Calculated properties

## tetragonal Nb3MoRu2 in P4/mmm
SevenNet-0 (machine-learned potential) results
minimum optical phonon frequency ω_min at the Γ point (imaginary modes negative): 60.53 cm-1

## tetragonal BaAuAgGe2 in I-4m2
SevenNet-0 (machine-learned potential) results
minimum optical phonon frequency ω_min at the Γ point (imaginary modes negative): -27.01 cm-1

## tetragonal PbSiP2 in I-42d
PET-MAD-S 1.6 (machine-learned potential) results
minimum optical phonon frequency ω_min at the Γ point (imaginary modes negative): 42.23 cm-1

## TiTa2RhAl8 in Pmm2
PET-OMat-S (machine-learned potential) results
minimum optical phonon frequency ω_min at the Γ point (imaginary modes negative): 67.57 cm-1

## CsNa2As in Fm-3m
MACE-MPA-0 (machine-learned potential) results
minimum optical phonon frequency ω_min at the Γ point (imaginary modes negative): 73.64 cm-1

## rhombohedral Ta3Nb4Rh6 in R-3m
PET-OMat-S (machine-learned potential) results
minimum optical phonon frequency ω_min at the Γ point (imaginary modes negative): 63.09 cm-1

## orthorhombic MnGa2BiO8 in Cmmm
GGA-PBEsol results
minimum optical phonon frequency ω_min at the Γ point (imaginary modes negative): 89.58 cm-1

## triclinic SrAu2BiF8 in P-1
SevenNet-l3i5 (machine-learned potential) results
minimum optical phonon frequency ω_min at the Γ point (imaginary modes negative): 27.11 cm-1